- Ni₂Cs₇Cl₁₁ (C2/m, no. 12): r²SCAN+U calculated density 3.63 g/cc
- TlVMoCl6 (P3m1): r²SCAN+U calculated density 3.43 g/cc
- MnGeO3 (C2/c): r²SCAN+U+rVV10 calculated density 4.94 g/cc, signed distance to the hull of all other phases (positive above) 15 meV per atom; vs observed: MnGeO3 (orthopyroxene (enstatite type), Pbca): density 4.777 g/cm³ (X-ray lattice constants)
- VClF2 (Pnma): DFT-r2SCAN calculated density 3.02 g/cc, cohesive energy per atom 4.59 eV per atom
- Li₃SiB₂C₂ (P3m1, no. 156): DFT-r2SCAN calculated density 2.13 g/cc, cohesive energy per atom 4.94 eV per atom, total DOS at the Fermi energy 0.18 per eV per atom
- Ir₃Ca₃Ge₅ (R3m, no. 160): DFT-r2SCAN calculated density 7.66 g/cc, signed distance to the hull of all other phases (positive above) 159 meV per atom, cohesive energy per atom 4.83 eV per atom, total DOS at the Fermi energy 0.41 per eV per atom
- AlMgLa (Pnma, no. 62), spin-unpolarized: DFT-r2SCAN calculated density 3.94 g/cc, cohesive energy per atom 3.40 eV per atom, total DOS at the Fermi energy 0.424 per eV per atom
- BiSnRb (P6₃mc, no. 186): DFT-PBE calculated density 5.38 g/cc, signed distance to the hull of all other phases (positive above) -28 meV per atom, cohesive energy per atom 2.43 eV per atom
- Pb2IBrF2 (P4mm): r²SCAN+rVV10 calculated density 7.62 g/cc, signed distance to the hull of all other phases (positive above) 5 meV per atom, cohesive energy per atom 3.60 eV per atom
- LaCm₃O₆ (C2/m, no. 12): DFT-r2SCAN calculated density 10.55 g/cc, signed distance to the hull of all other phases (positive above) 8 meV per atom, cohesive energy per atom 6.77 eV per atom
- HfMo2 (Fd-3m): DFT-PBE calculated density 11.32 g/cc, signed distance to the hull of all other phases (positive above) -115 meV per atom, cohesive energy per atom 6.51 eV per atom, total DOS at the Fermi energy 0.51 per eV per atom; vs observed: HfMo2 (phase not stated): density 11.5 g/cm³ (approximate)
- BiAgRb₂ (Cmcm, no. 63): DFT-r2SCAN calculated density 5.09 g/cc, cohesive energy per atom 2.07 eV per atom
- LiLa2IrO6 (P21/c): DFT-r2SCAN calculated density 7.72 g/cc, cohesive energy per atom 5.94 eV per atom
- KNaAu2O4 (P2/m): r²SCAN+rVV10 calculated density 6.86 g/cc, cohesive energy per atom 3.49 eV per atom
- Sn₂TlRbF₆ (P1, no. 1): r²SCAN+rVV10 calculated density 5.53 g/cc, signed distance to the hull of all other phases (positive above) 23 meV per atom, cohesive energy per atom 4.02 eV per atom
- RuPdTl₂Cl₆ (Fm3̄m, no. 225): r²SCAN+rVV10 calculated density 5.83 g/cc, cohesive energy per atom 3.23 eV per atom, total DOS at the Fermi energy 0.557 per eV per atom
- CrAlO₄H₂ (P3̄m1, no. 164): r²SCAN+rVV10 calculated density 3.78 g/cc, signed distance to the hull of all other phases (positive above) 39 meV per atom, cohesive energy per atom 5.17 eV per atom
- Ir₄Zr₄Si₇ (I4/mmm, no. 139): DFT-r2SCAN calculated density 9.43 g/cc, signed distance to the hull of all other phases (positive above) 58 meV per atom, cohesive energy per atom 6.51 eV per atom, total DOS at the Fermi energy 0.37 per eV per atom
- LiNa₅O₃ (Cm, no. 8): DFT-PBE calculated density 2.28 g/cc, cohesive energy per atom 3.09 eV per atom
- Ga₂PdLa (Cmcm, no. 63): DFT-r2SCAN calculated density 7.88 g/cc, signed distance to the hull of all other phases (positive above) 51 meV per atom, cohesive energy per atom 4.23 eV per atom, total DOS at the Fermi energy 0.63 per eV per atom
- CsRb2As (Fm-3m): r²SCAN+rVV10 calculated density 4.17 g/cc, signed distance to the hull of all other phases (positive above) -9 meV per atom, cohesive energy per atom 1.82 eV per atom
- CaTiNi2Sb2 (P-4m2): DFT-PBE calculated density 6.37 g/cc, signed distance to the hull of all other phases (positive above) -11 meV per atom, cohesive energy per atom 4.30 eV per atom
- double perovskite AlLiNa₂H₆: DFT-PBE calculated density 1.44 g/cc, cohesive energy per atom 2.30 eV per atom; vs observed: density 1.405 g/cm³
- Mg₂SeS (I4̄2d, no. 122): DFT-PBE calculated density 2.66 g/cc, signed distance to the hull of all other phases (positive above) 14 meV per atom, cohesive energy per atom 3.51 eV per atom